orthorhombic NbBiSr$_{2}$O$_{6}$ in Pmm2, at 12 GPa by GGA-PBEsol (remark: doubtful: the gap is so narrow that the bands may be inverted) => hole mass (harmonic mean over directions) 0.387 m_e
ZrGeSi2O8 in P3m1 by r²SCAN => hole mass (harmonic mean over directions) 1.837 m_e
orthorhombic Ti$_{2}$ZrPb$_{3}$O$_{9}$ in Pmm2 by GLLB-SC (remark: doubtful) => hole mass (harmonic mean over directions) 0.617 m_e
tetragonal SnCdO$_{2}$ in P4mm, with the lattice vectors of MgSnO$_{2}$ by r²SCAN+D3(BJ) => hole mass (harmonic mean over directions) 1.718 m_e
tetragonal Pb$_{5}$S$_{3}$Te$_{2}$ in I$\bar{4}$m2 by DFT-LDA => hole mass (harmonic mean over directions) 0.548 m_e
rhombohedral Al$_{2}$PSb in R3m, at 8 GPa by r²SCAN => hole mass (harmonic mean over directions) 0.247 m_e
orthorhombic Ti$_{2}$HfPb$_{3}$O$_{9}$ in Cmmm by GGA-PBE (remark: doubtful) => hole mass (harmonic mean over directions) 0.450 m_e
rhombohedral Cd$_{6}$S$_{4}$TeSe in R3 by GLLB-SC => hole mass (harmonic mean over directions) 0.376 m_e
CsPbI3 in I4/mcm by PBE+D3 => hole mass (harmonic mean over directions) 0.198 m_e
BiMnS3 in C2/m, +1.5% biaxial strain in the (010) plane by rev-vdW-DF2 (remark: doubtful) => hole mass (harmonic mean over directions) 0.910 m_e
tetragonal Pb$_{3}$ZnO$_{4}$ in P4mm by PBE+D3 => hole mass (harmonic mean over directions) 1.991 m_e
rhombohedral GaIn$_{2}$ScO$_{6}$ in R3 by r²SCAN (remark: doubtful) => hole mass (harmonic mean over directions) 1.675 m_e